Compound & Symmetry & Case & Functional & Remark & ²⁹Si isotropic hyperfine coupling constant [MHz] & Anisotropic ²⁹Si hyperfine constant b (A∥ = a + 2b) [MHz] \\
\hline
4H-SiC & P63mc & Ga on Si's site next to Mg on Si's site, 4H polytype, charge -1, spin 1, on the hexagonal site of Si and the quasi-cubic site of Si, about C1 symmetry, nucleus: Si with 4 C at 1.85 to 1.89 Å, 3.76 Å from the atom with the most spin & HSE06 & the ground state is unsure; the isotropic part lacks core polarization & 15.0 & 0.33 \\
diamond cubic Si & Fd-3m & Zn on Si's site next to interstitial Co, charge -1, spin 1, about C3v symmetry, nucleus: Si with 4 Si at 2.35 to 2.36 Å, 4.53 Å from the atom with the most spin, mean of 3 alike & DD-PBE0 on HSE06 geometries & the isotropic part lacks core polarization & -4.31 & -0.50 \\